r²SCAN predicts that the (011) surface of ZnCuMg (Imma) has a surface energy of 1.4 J m⁻².
r²SCAN predicts that the (100) surface of Sn<sub>15</sub>MoGe<sub>16</sub>Si<sub>31</sub>As (P1) has a surface energy of 1.0 J m⁻².
r²SCAN predicts that the (110) surface of IrTi<sub>2</sub>O<sub>6</sub> (P4<sub>2</sub>/mnm) has a surface energy of 1.0 J m⁻².
r²SCAN predicts that the (100) surface of MnTaW6Se16 (Amm2) has a surface energy of 0.0 J m⁻².